Computed values

## a 6-atom Mg cluster on Si(111), with one CH3 on each top Si atom, unreacted with the surface
HSE06+D3(BJ)//r2SCAN+rVV10 results
remark: the same calculation in r2SCAN+rVV10 missed its lab check; a larger cell may hold a lower, longer shape; the heaped form may be barely stable, or a saddle
energy of the heaped or upright form relative to the flat-lying form: -0.06 eV

## hydroxylated α-phase Al2O3(0001) at 15.3 bridging OH per nm², reaction O-GaMe2* + H2O → O-GaMe(OH)* + CH4 (co-reactant's ligand exchange; following O-H* + GaMe3 → O-GaMe2* + CH4; the grafted Ga is bonded to one O and one OH of the surface), 1.37 nm² supercell
HSE06-D3(BJ)//r2SCAN+rVV10 results
remark: r2SCAN+rVV10 missed its lab check on barriers
energy barrier relative to the adsorbed reactants: 1.18 eV
energy of the activated complex with the isolated reactants taken as zero: 0.52 eV
reverse activation energy relative to the adsorbed products: 1.47 eV

## monoclinic HfO2, complex formed by a copper interstitial defect and hafnium-site silicon, q = +2, S = 1/2, approximately C1 symmetry
DD-PBE0 on HSE06 geometries results
integrated spin density summed over all Cu sites: 0.66 electrons
integrated spin density summed over all Hf sites: -0.01 electrons
integrated spin density summed over all O sites: 0.35 electrons
integrated spin density summed over all Si sites: 0.00 electrons

## clean NiSi(010) surface (indexed in Pnma with b as the shortest axis), W atom (in Cl4W; bonded to 4 Cl, and to Si and Ni of the surface) of reacted WCl5 (split into Cl4W (on Ni and Si) and Cl (on Si)), areal coverage of 0.89 per square nanometer
r2SCAN ΔSCF on r2SCAN+rVV10 geometries results
remark: not checked against measurements; the thin slab distorts; the surface is metastable, as it has a lower form; other products may be lower; about the mean of a spin-split line; less sure for a transition metal in a compound
shift in W 4f7/2 core ionisation energy (binding energy plus adsorbate-free surface work function) relative to tungsten attached to 6 F in WF6 gas: -9.17 eV
initial-state W 4f7/2 binding energy shift (vs. W bound to 6 F in gaseous WF6, work function of the adsorbate-free surface added): -5.08 eV
final-state (FS) term of the W 4f7/2 CLS (ref. W bound to 6 F in WF6 gas, adsorbate-free surface WF added): -4.09 eV

## α-cristobalite SiO2(101) with 4.9 single silanols per nm², C atom (in C6H18SbSi2Sn; bonded to 3 H and Si; one of 6 alike) of the adsorbed product of the step O-SnCl* + Sb(SiMe3)3 → O-Sn(Sb(SiMe3)2)* + SiMe3Cl (earlier: SnCl2 binds at O-H and loses Cl as HCl), coverage 0.61 per nm²
r2SCAN ΔSCF on r2SCAN+rVV10 geometries results
remark: its lab check passed, but had no case like this; the product may have lower forms; less sure, as electrons probably drifted into a level that the hole pulls down
C 1s binding energy (referenced to the vacuum level of the adsorbate-free surface, calibrated to one measured line): 289.35 eV

## CH3CH2OH on Cl/Ir(111) at an Cl precoverage of 7.8 atoms/nm², surface cell area 1.03 nm²
rev-vdW-DF2 results
remark: the layer rearranges into a higher form than its reference, and a lower one may exist; the search may have missed a lower arrangement of the layer
q_Bader(ads): 0.14 e
adsorption-induced work function shift Δφ: -0.70 eV
highest adsorbate normal-mode frequency (harmonic approximation): 3113 cm⁻¹

## Ge-H bond cleavage of cluster GeH2(GeH3)-H (Ge model) by OH⁻(aq) with N(CH3)4⁺(aq), 3 additional explicit water molecules, 1 M preassociated etchant, direct pathway without an adduct, not the lowest pathway found
PBE0-D3(BJ)/SMD//B3LYP-D4 results
remark: this method missed its lab check; ωB97M-V's barriers for Ge and SiGe are far above those from measured etch rates
Gibbs free energy barrier at 25 °C (largest rise from the reactants or any preceding minimum): 119.9 kJ mol⁻¹

## WS2 (6L, AbA-BcB-AbA-BcB-CaC-BcB), stacking listed bottom to top, anions in uppercase
rev-vdW-DF2 results
remark: not checked against measurements
electrostatic potential offset of layer 2 relative to layer 1 (averaged over each layer's atoms, layers labelled from the bottom): -51.4 mV
electrostatic potential offset of layer 3 relative to layer 2 (averaged over each layer's atoms, layers labelled from the bottom): 59.9 mV
electrostatic potential offset of layer 4 relative to layer 3 (averaged over each layer's atoms, layers labelled from the bottom): -60.7 mV
electrostatic potential offset of layer 5 relative to layer 4 (averaged over each layer's atoms, layers labelled from the bottom): -60.3 mV
electrostatic potential offset of layer 6 relative to layer 5 (averaged over each layer's atoms, layers labelled from the bottom): 51.4 mV